- CuNCO [Cm], +3.6% uniaxial strain along [010], other dimensions held: r2SCANh calculated band gap 3.41 eV
- HgCd₅Se₃Te₃ [Pm]: WC volume 30.8 Å³/atom
- NaCl-type NpP: LDA (VWN) mean Fermi velocity 0.903 10⁵ m/s, spin polarisation near the Fermi level 86.04 %, largest spin moment on one atom 3.189 μB [experimental value: ordered moment = 1.8 μB (NaCl type, for Np, smaller of two moments in 3+3- structure)]
- FeSi₅ [I4/mcm], ε_biax = -3% in the (001) plane: r2SCAN lattice constant a 5.641 Å, lattice constant c 9.299 Å, density 4.406 g/cm³, mean distance to the nearest neighbour 2.337 Å, shortest distance from Si to its first shell of neighbours 2.325 Å, longest distance from Si to its first shell of neighbours 2.682 Å
- Co₅Ni₄ [I4/mmm]: r2SCAN density of states within about 0.2 eV of the Fermi level 0.927 states/eV per atom, spin polarisation near the Fermi level -71.06 %, largest spin moment on one atom 1.917 μB
- HfWO₄ [P4/nmm], ε_biax = -1% in the (001) plane: PBEsol density of states within about 0.4 eV of the Fermi level 0.712 states/eV per atom, energy relative to the unstrained cell 4.599 meV/atom, mean in-plane stress, positive in tension -6.373 GPa
- Gd₂CoAl₄Ge₂ [I4/mmm]: PBEsol density of states within about 0.2 eV of the Fermi level 0.343 states/eV per atom, spin polarisation near the Fermi level -27.98 %, largest spin moment on one atom 6.811 μB
- LaCuSb₂O₇Cl [P4/mmm], pressure: 6 GPa: r2SCAN (remark: doubtful: the average over energy may be far from the value at the Fermi level itself, and can even change the other way) density of states within about 0.4 eV of the Fermi level 0.082 states/eV per atom
- HfRhIn₅ [P4/mmm], pressure: 2 GPa: PBEsol reflectance at 589 nm 54.56 %, refractive index at 589 nm 3.214, extinction coefficient at 589 nm 3.245, refractive index at 193 nm 0.920, extinction coefficient at 193 nm 2.489
- Hf₂FeIn [P4/mmm]: PBEsol (remark: doubtful) volume 18.1 Å³/atom
- PtCu₆In [P6̄m2]: r2SCAN volume 13.1 Å³/atom
- Sn₂Si₄GeC [Pm], strained +3.38% in shear between [001] and [010]: PBEsol density of states within about 0.2 eV of the Fermi level 0.137 states/eV per atom, energy relative to the unstrained cell 3.436 meV/atom, shear stress 1.574 GPa
- Co₂Sn₃ [P4̄c2], ε_biax = -2% in the (001) plane: PBEsol volume 17.1 Å³/atom
- RbAgSiBr6 [P312]: r2SCAN volume 34.8 Å³/atom
- Au5In [P4/mmm]: PBEsol density of states within about 0.2 eV of the Fermi level 0.340 states/eV per atom, energy relative to the R32 structure 35.37 meV/atom
- ZrTiSnS6 [R3]: HSE12s calculated smallest direct gap 1.889 eV
- alpha-Zn₃P₂, ε_biax = -3% in the (001) plane: revPBE0 calculated band gap 1.69 eV [experimental value: unstrained Zn3P2 (P42/nmc): band gap = 1.5 eV]
- RbFeI₃ [P6₃/mmc], parallel spin alignment: HSE12s largest spin moment on one atom 3.645 μB
- bixbyite In₂O₃ [Ia3̄]: r2SCAN lattice constant a 10.18 Å, density 6.995 g/cm³, mean distance to the nearest neighbour 2.144 Å, shortest distance from In to its first shell of neighbours 2.139 Å, longest distance from In to its first shell of neighbours 2.233 Å [experimental value: a = 10.118 Å (bulk), density = 7.18 g/cm³ (bcc)]
- IrCuAl₂ [Cmme], pressure: 3 GPa: MN15-L density of states within about 0.2 eV of the Fermi level 0.074 states/eV per atom
- SnGe₂SSe₅ [Cm], ε_biax = +0.8% in the (001) plane: rev-vdW-DF2 volume 23.8 Å³/atom
- Ga2SSe2 [C2/m], on the lattice of Sc2SSe2: r2SCAN mean distance to the nearest neighbour 2.456 Å, mean distance from the Ga site to its 6 nearest neighbours 2.633 Å
- NbWS₂Se₂ [Pm], ε_biax = +0.8% in the (001) plane: r2SCAN+D3(BJ) volume 20.2 Å³/atom
- Ga₃N₂Sb [R3]: LAK (remark: doubtful: it includes the strain energy of another functional's geometry) formation energy -0.09 eV/atom
- InPtSi [Pnma]: MACE-MPA-0 (machine-learned potential) (remark: without LO-TO splitting) highest zone-center phonon 317 cm-1
- HfTiMo₂O₁₀ [P1̄], +1.6% uniaxial deformation along [001]: HSE06 (remark: doubtful) hole mass (harmonic mean over directions) 1.579 m_e
- URh₂Ge₂ [I4/mmm], +0.8% uniaxial deformation along [100]: LDA magnetic moment 0.00 μB/atom
- Mn₉Cd₃CN₂ [P3̄m1]: PBEsol+DMFT largest lasting moment of a d shell in the paramagnet 3.316 μB, largest instantaneous moment of a d shell 3.515 μB
- Zr₂PtNiSi₄ [Cmc2₁], Cmc21 chemical order, 100% hetero-pairs: revTPSS (remark: doubtful: it includes the strain energy of another functional's geometry) energy relative to the Pm order -6.338 meV/atom
- La2RhIn4Ge2 [I4/mmm]: HSE06 volume 24.2 Å³/atom
- TiN [P6̄m2]: MS2 magnetic moment 0.31 μB/atom
- orthorhombic La₂CuO₄, +3% equibiaxial strain in (001), other strain components zero: r2SCAN mean distance to the nearest neighbour 2.185 Å, shortest distance from La to its first shell of neighbours 2.369 Å, longest distance from La to its first shell of neighbours 2.825 Å